First-principles data

| Crystal | Symmetry | Case | Functional | Remark | Result |
|---|---|---|---|---|---|
| cubic Cr3Si | Pm-3n | substitutional indium impurity at the chromium site, 1 out of 24 | PBEsol | - | DOS near EF (about ±0.4 eV) 0.741 states/eV per atom |
| orthorhombic Ba2Ga3GeZn4 | C222 | substitutional mercury impurity at the gallium site (5-fold site), 1 out of 9 | TM | doubtful: it includes the strain energy of another functional's geometry | ΔE_sub 0.13 eV |
| tetragonal AgAl2Ni | P4/mmm | - | MACE-MPA-0 (machine-learned potential) | - | K0 109 GPa |
| Mn2HfWO8 | Cmmm | - | HSE06 | not the ground state | volume 11.5 Å³ per atom |